IrCo3Ni4Ge4 (No. 156) by PBEsol → net spin moment 0.1 μB per atom
plutonium trichloride (No. 176) by SCAN+rVV10 → net spin moment 1.2 μB per atom